Computed values

diamond cubic Si [Fd-3m], interstitial Si, charge -1, spin 1/2, about C2v symmetry, nucleus: Si with 4 Si at 2.35 to 2.37 Å, 5.25 Å from the atom with the most spin, mean of 4 alike by HSE06 (remark: probably depends on the cell's size; sensitive to the k-mesh) => Voronoi spin population of the atom 0.017 electrons, s-orbital spin population in the atom's PAW sphere 0.001 electrons, atomic p spin population ρp (PAW sphere) 0.004 electrons